Compound  Space group  Method  Remark  Highest Γ-point phonon frequency [cm⁻¹]
LiBa2B5O10  P2_1/m, monoclinic  DFT-r2SCAN  without LO-TO splitting  1455